Calculated properties

Rb2LaAgI6 (P-3m1) / PET-MAD-S 1.6 (machine-learned potential) / volume per atom 43.9 Å3/atom
barium strontium lead oxide (BaSrPb2O6) (I-42m, no. 121) / MACE-MPA-0 (machine-learned potential) / frequency of the highest optical mode at Γ in the computed cell 616.3 1/cm
β-tungsten monoboride, +2.4% uniaxial strain along [010], other dimensions held / HISS (remark: without LO-TO splitting) / highest Γ-point phonon frequency 682 1/cm
Ca2GeAl (Cmcm, no. 63) / r²SCAN / enthalpy of formation -0.50 eV/atom